Computed values

* ZrTi2Cu [P4/mmm, No. 123]: r²SCAN E_f 0.00 eV per atom
* C12H12CoO6 [P21/c, No. 14]: r²SCAN+rVV10 E_f -0.46 eV per atom
* CsAgTiCl6 [P312]: r²SCAN+rVV10 E_f -1.72 eV per atom
* La3SnTe2 [C2/c, No. 15]: r²SCAN+rVV10 E_f -1.60 eV per atom